## Pt3ZrSi4 (space group Pm), neutral vacant zirconium site, 32-atom supercell
LDA results
N(E) within ~0.4 eV of E_F: 0.443 states/eV per atom

## IrLaGe (space group I41md)
r2SCAN results
N(E) within ~0.4 eV of E_F: 0.583 states/eV per atom

## NbS2 (space group P63/mmc), neutral vacant niobium site, 24-atom supercell
LDA results
N(E) within ~0.4 eV of E_F: 0.612 states/eV per atom

## CrFeN2 (space group P3m1), S substituting for N (next to 1 Cr and 3 Fe), 25% S
WC results
N(E) within ~0.4 eV of E_F: 0.741 states/eV per atom
spin polarisation of the electronic states near the Fermi level: -9.04 %
net spin magnetisation per cell: 3.158 μ_B
largest atomic spin magnetic moment: 0.967 μ_B

## TaSi2 (space group P3212), As substituting for Si, 1 in 18
PBE results
N(E) within ~0.4 eV of E_F: 0.299 states/eV per atom

## ordered Zr0.2Ti0.8N (space group I4/m), substitutional molybdenum impurity at the titanium site, 1 out of 16
PBEsol results
N(E) within ~0.4 eV of E_F: 0.413 states/eV per atom

## marcasite-type NiSb2
revPBE results
N(E) within ~0.4 eV of E_F: 0.449 states/eV per atom

## HfW3Al2C2 (space group P3m1)
LDA results
N(E) within ~0.4 eV of E_F: 0.427 states/eV per atom

## MoNb2TiN4 (space group P3m1), neutral niobium-on-molybdenum antisite defect, 32-atom supercell
RPBE results
N(E) within ~0.4 eV of E_F: 0.408 states/eV per atom

## Ge2BiGaTe5 (space group P3m1), Br substituting for Te (site 4 of 5), 20% Br
LDA results
N(E) within ~0.4 eV of E_F: 0.293 states/eV per atom

## Co9S8 (space group I4/mmm), substitutional copper impurity at the cobalt site (6-fold site), 1 out of 18
LDA results
N(E) within ~0.4 eV of E_F: 0.517 states/eV per atom

## HfBaCCl (space group R3m)
PBEsol results
N(E) within ~0.4 eV of E_F: 0.358 states/eV per atom

## MnPdNi6 (space group P4/mmm), Zn substituting for Ni (next to 4 Mn and 8 Ni), 16.7% Zn
WC results
N(E) within ~0.4 eV of E_F: 1.262 states/eV per atom
spin polarisation of the electronic states near the Fermi level: -12.13 %
net spin magnetisation per cell: 5.012 μ_B
largest atomic spin magnetic moment: 2.994 μ_B

## PtZrSi2 (space group Pmn21)
LDA results
N(E) within ~0.4 eV of E_F: 0.331 states/eV per atom
VRH shear modulus G: 58.78 GPa
VRH Young's modulus: 159.1 GPa

## CuBa2O2Te (space group P4/mmm), neutral vacant barium site, 24-atom supercell
PBE+D3(BJ) results
N(E) within ~0.4 eV of E_F: 0.437 states/eV per atom

## Ni2HfSi2 (space group I4/mmm), substitutional zirconium impurity at the hafnium site, 1 out of 5
LDA results
N(E) within ~0.4 eV of E_F: 0.549 states/eV per atom